Au4 Pd1 Sr1 (space group P-6m2, no. 187) | DFT (r2SCAN) (remark: metallic, and in good metals electrons carry most of the heat) | Wiedemann–Franz electronic thermal conductivity at 300 K 55 W/(m K) | bulk modulus divided by modulus of rigidity 2.95 | compressional wave velocity 3.49 km s⁻¹ | transverse acoustic velocity 1.68 km s⁻¹ | average acoustic velocity 1.89 km s⁻¹ | θ_D 205 K | κ_min 0.51 W/(m K)
CrMnGaC (space group P63mc) | DFT (r2SCAN) | EFG V_zz (C) 0.63 ×10²¹ V/m² | quadrupole asymmetry parameter for carbon 0.00
Hf1 Ti8 (space group I4/mmm, no. 139) | DFT (r2SCAN) | mean imaginary dielectric constant ε₂ due to interband transitions at wavelengths of 800 to 2500 nm 31
BaPdCl4 (space group Pbcn) | r2SCAN+rVV10 shifted to the HSE06 gap | refractive index n along [100] at λ = 589 nm 2.02 | refractive index n_b at 589 nm 2.10 | refractive index at 589 nm for light polarized along c 1.81
Br10 Co1 Y6 (space group P-1, no. 2) | hybrid DFT (HSE06) | maximum magnitude of the atomic-sphere moment μ(Co) 1.21 μ_B | maximum magnitude of the atomic-sphere moment μ(Y) 0.12 μ_B
Co4 Ir1 Ti1 (space group F-43m, no. 216) | DFT (r2SCAN) | unscreened Drude plasma energy 3.02 eV | lowest bulk plasmon energy 9.45 eV | −ε_1/ε_2 at 633 nm 0.06 | solar absorptivity of the opaque material 36 % | daylight transmittance of a 10 nm film 19 % | mean imaginary dielectric constant ε₂ due to interband transitions at wavelengths of 800 to 2500 nm 69
La2 Ni2 O5 (space group P4_2/m, no. 84) | r2SCAN+U shifted to the HSE06 gap | static refractive index n(0) 2.23 | high-frequency dielectric constant 4.96 | n(589 nm) 2.32 | zero-frequency electronic birefringence Δn(0) 0.123 | 589 nm birefringence 0.168 | Abbe number 17
LaPd4Ga6 (space group P-6m2) | DFT (r2SCAN) | bulk modulus K 119 GPa
Mg2In2SeS4 (space group P-3m1) | r2SCAN+rVV10 shifted to the HSE06 gap | n_⊥c (λ = 589 nm) 2.45 | refractive index at 589 nm for light polarized along c 2.83
Ag1 Ca5 Cl12 (space group C2/m, no. 12) | r2SCAN+rVV10 shifted to the HSE06 gap | static refractive index n(0) 1.77 | high-frequency dielectric constant 3.12 | n(589 nm) 1.90 | zero-frequency electronic birefringence Δn(0) 0.151 | 589 nm birefringence 0.363 | E_onset (direct absorption, α = 1/μm) 2.19 eV
As1 Ca1 O6 Rh1 (space group P-31c, no. 163) | hybrid DFT (HSE06) | calculated band gap 1.10 eV
Ag1 Al1 Au2 (space group Imm2, no. 44) | DFT (r2SCAN) | d_NN(Au–Al) 2.64 angstrom | d_NN(Ag–Al) 2.78 angstrom
Ag2 In6 Sr1 (space group P4/mmm, no. 123) | DFT (r2SCAN) | CIELAB lightness 92 | CIELAB a* 0.00 | CIELAB yellow-blue coordinate b* 1 | C* 1
Br1 Rh1 Te1 (space group P3m1, no. 156) | r2SCAN+SOC | valence-band spin splitting 130 meV | k-linear spin-splitting coefficient of the valence band 0.32 eV Å | magnitude of the conduction-band spin splitting 6 meV
Cr2 O6 Ti1 Zn1 (space group R3, no. 146) | r2SCAN+U | volume 10.0 Å3/atom
Bi2 Mo1 O6 (space group P4_2/mnm, no. 136) | DFT (r2SCAN) | effective mass of electrons in the (001) plane 0.50 mₑ | electron effective mass along [001] 1.6 mₑ
As2 Hg1 O8 Zr1 (space group C2/m, no. 12) | DFT (r2SCAN) | As quadrupolar coupling constant C_Q (absolute value) 13.6 MHz | highest As NQR frequency 6.99 MHz
Al1 Sb4 Sr4 (space group P4_2/nmc, no. 137) | r2SCAN+rVV10 (remark: metallic, and in good metals electrons carry most of the heat) | bulk modulus divided by modulus of rigidity 2.19 | compressional wave velocity 3.64 km s⁻¹ | transverse acoustic velocity 1.94 km s⁻¹ | average acoustic velocity 2.17 km s⁻¹ | θ_D 198 K | κ_min 0.39 W/(m K)
Cl4 Mn1 Sn1 (space group Pmn2_1, no. 31) | r2SCAN+U+rVV10 | volume 26.2 Å3/atom
Au1 Cu1 Nb1 Ti1 (space group P4mm, no. 99) | DFT (r2SCAN) | Au 5d orbital occupancy per atom 9.5 | centre of gravity of the occupied Au 5d states with respect to the Fermi energy -5.53 eV
Cu3 Ni2 Y1 (space group P6/mmm, no. 191) | DFT (r2SCAN) | 400–700 nm absorption cross section per volume of a sphere in water in the small-particle limit 18 μm²/μm³ | 700–1350 nm absorption cross section per volume of a sphere in water in the small-particle limit 4.9 μm²/μm³
Ag2 Br5 Sb1 (space group Cm, no. 8) | r2SCAN+rVV10 shifted to the HSE06 gap | n (λ = 589 nm, E at 11° to a) 2.12 | refractive index n_b at 589 nm 2.20 | 589 nm refractive index for polarization 40° off the c-axis 2.27
La5CoIrAu2 (space group Cmc21) | DFT (r2SCAN) | Ir 5d orbital occupancy per atom 7.9 | centre of gravity of the occupied Ir 5d states with respect to the Fermi energy -2.82 eV | Au 5d orbital occupancy per atom 9.6 | centre of gravity of the occupied Au 5d states with respect to the Fermi energy -4.96 eV
Se7 Sr5 (space group P-1, no. 2) | r2SCAN+rVV10 | bulk modulus B 36.4 GPa
Au2 Ba1 Ga1 Mg1 (space group I-4m2, no. 119) | DFT (r2SCAN) | real part of the relative permittivity at 633 nm -13 | imaginary permittivity ε″ at 633 nm 13
ordered Ca2Mg0.5Zn2.5 (space group P4/mmm, no. 123) | DFT (r2SCAN) | mean Bader effective charge Q_B of Ca 1.29 e | mean Bader effective charge Q_B of Mg 1.44 e | mean Bader effective charge Q_B of Zn -1.32 e
Cs2LiAlSb2 (space group Ibam) | r2SCAN+rVV10 | energy separation between the two highest valence bands 0.03 eV
Sr3Nb4O12 (space group Im-3) | DFT (r2SCAN) | imaginary part of the dielectric constant due to interband transitions at 0.5 eV 4.6 | imaginary part of the dielectric constant due to interband transitions at 0.75 eV 1.2 | imaginary part of the dielectric constant due to interband transitions at 1 eV 0.35 | imaginary part of the dielectric constant due to interband transitions at 1.25 eV 0.14 | imaginary part of the dielectric constant due to interband transitions at 1.5 eV 0.07 | imaginary part of the dielectric constant due to interband transitions at 2 eV 0.03
Au1 Sc1 Se3 Sr1 (space group C2/m, no. 12) | DFT (r2SCAN) | EFG V_zz (Sr) 2.79 ×10²¹ V/m² | quadrupole asymmetry parameter for strontium 0.02 | Sr quadrupolar coupling constant C_Q (absolute value) 20.6 MHz | highest Sr NQR frequency 3.43 MHz | EFG V_zz (Sc) 1.55 ×10²¹ V/m² | quadrupole asymmetry parameter for scandium 0.29
Ca2 Cu1 Ir1 (space group P4/mmm, no. 123) | DFT (r2SCAN) | Ir 5d orbital occupancy per atom 8.7 | centre of gravity of the occupied Ir 5d states with respect to the Fermi energy -1.86 eV | Cu 3d orbital occupancy per atom 9.9 | centre of gravity of the occupied Cu 3d states with respect to the Fermi energy -2.73 eV
CaHfSb2 (space group R-3m) | r2SCAN+rVV10 | Hf quadrupolar coupling constant C_Q (absolute value) 519 MHz | highest Hf NQR frequency 111 MHz | EFG V_zz (Sb) -3.09 ×10²¹ V/m² | quadrupole asymmetry parameter for antimony 0.00 | Sb quadrupolar coupling constant C_Q (absolute value) 40.5 MHz | highest Sb NQR frequency 12.2 MHz
Ba2 In4 Ir1 Pt1 (space group Amm2, no. 38) | DFT (r2SCAN) | modulus of rigidity (G) 26.7 GPa | tensile modulus 68.2 GPa | transverse contraction ratio 0.28 | calculated density 8.74 g cm⁻³ | bulk modulus B 46.3 GPa | elastic anisotropy index Aᵁ 0.99